Calculated properties

HSE06@PBE predicts that a sheet of Hf3SSe5 has a calculated band gap of 1.71 eV. MACE-MPA-0 (machine-learned potential) gives Ga substituting for Si (next to 5 Si and 5 W) in W3GeSi5 (space group Imm2) (1 in 15) a substitution energy of 0.86 eV. PBE+D3(BJ) predicts that a neutral oxygen vacancy (VO) in B3 magnesium oxide (O-rich limit, 32-atom supercell) (remark: doubtful: it includes the strain energy of another functional's geometry) has a formation energy of 6.27 eV. DFT (PBEsol) predicts that Al3InSn4Sr4 (space group P3m1) has a volume of 28.4 Å³ per atom. rev-vdW-DF2 predicts that a gallium antimonide(110) slab (film 10.8 angstroms in thickness) has a surface energy of 0.60 J/m². DFT (PBEsol) gives an antifluorite lithium telluride(311) slab (film 11.8 angstroms in thickness) a surface energy of 0.61 J/m². DFT (PBE) predicts that an indium antimonide(110) slab (film 14.1 angstroms in thickness) has a surface energy of 0.35 J/m². hybrid DFT (HSE06) gives a scandium tantalate(010) slab (space group P-1) (film 10.2 angstroms in thickness) a calculated smallest direct gap of 3.400 eV. DFT (PBEsol) gives the neutral hydrogen interstitial (H_i) in CHfNZr (space group R3m) (relative to the pure elements, supercell of 28 atoms) a formation energy of 1.17 eV. DFT (PBE) predicts that a rutile titanium dioxide(100) slab (film 4.6 angstroms in thickness) has an electron affinity of 4.65 eV. Experimentally, TiO2 (rutile, P42/mnm) has an electron affinity of 4 eV. WC predicts that a B2 nickel monoaluminide(110) slab (space group Pm-3m) (film 22.3 angstroms in thickness) has a density of states within about 0.2 eV of the Fermi level of 0.442 states/eV per atom. RPBE predicts that MnNbP (space group Pnma) has a net magnetic moment of 0.38 μB per atom. rev-vdW-DF2 predicts that a sheet of 4Hb-tantalum diselenide (number of layers: 2) has a density of states within about 0.2 eV of the Fermi level of 0.692 states/eV per atom. DFT (PBE) predicts that the (110) surface of θ-Al2O3 (space group C2/m) (8.6 Å film) has a surface energy of 1.79 J/m². As measured, Al2O3 (phase not stated) has a mean surface energy of 0.905 J/m² (polycrystal). DFT (PBE) predicts that Cd4S2SeTe (space group Pm) (remark: doubtful: the gap is so narrow that the bands may be inverted) has a mean electron effective mass of 0.07 electron masses. PBE+SOC predicts that Ag3Pt (space group Pm-3m) (remark: doubtful) has a density of states within about 0.2 eV of the Fermi level of 0.321 states/eV per atom. DFT (PBEsol) gives a FeRu3(0001) slab (space group P63/mmc) (film 8.3 angstroms in thickness) (remark: doubtful) a density of states within about 0.2 eV of the Fermi level of 1.315 states/eV per atom. SevenNet-l3i5 (machine-learned potential) gives GeHf2O8Si (space group Immm) a bulk modulus of 225 GPa. DFT (PBEsol) predicts that WNbO4 (space group Cmmm) has a density of states within about 0.2 eV of the Fermi level of 0.475 states/eV per atom. DFT (PBEsol) predicts that a neutral nitrogen vacancy (VN) (next to 6 W) in MoN3W2 (space group P-6m2) (relative to the pure elements, supercell of 24 atoms) has a formation energy of 0.56 eV. DFT (PBEsol) predicts that a germanium-for-silicon substitution (GeSi) (4-fold site) in LaPt2Si2 (space group P4/nmm) (25% Ge doping) has a density of states within about 0.4 eV of the Fermi level of 0.510 states/eV per atom. DFT (PBEsol) gives a MnP-type nickel monosilicide(100) slab (space group Pnma) (film 10.3 angstroms in thickness) (remark: doubtful: it includes the strain energy of another functional's geometry) a surface energy of 2.59 J/m². DFT (r2SCAN) predicts that an AlBNP(11-20) slab (space group P3m1) (film 9.5 angstroms in thickness) has an ionization potential of 5.16 eV. rigid-ion Morse (force field) predicts that the (100) surface of orthorhombic CaTiO3 (space group Pnma) (8.2 Å film) has a surface energy of 1.67 J/m².